1. ZnInGaO4 (R3m), Gd(Ga), ordered model, neutral, 1e20 defects/cm³: PBEsol (partly with r2SCAN force constants) + T-matrix and Boltzmann transport (remark: the same calculation in r2SCAN missed its lab check; the real, disordered material conducts heat much less well) in-plane (⊥ c) lattice thermal conductivity at 300 K 20.3 W/mK, lattice thermal conductivity along the c axis at 300 K 14.4 W/mK
2. 3C-SiC (F-43m), Mn(Si), neutral, 3 unpaired electrons, 1e20 defects/cm³: HSE06 (partly with r2SCAN force constants) + T-matrix and Boltzmann transport (remark: the same calculation in r2SCAN missed its lab check; leaves out scattering by the defect's spin or reorientation; rough, as its electronic state depends on the k-points; rough, as a distortion around the defect is nearly unstable) lattice thermal conductivity κL at 300 K for a boundary mean free path of 20 nm 28.0 W/mK, lattice thermal conductivity κL at 300 K for a boundary mean free path of 100 nm 54.5 W/mK, lattice thermal conductivity κL at 300 K for a boundary mean free path of 1000 nm 72.8 W/mK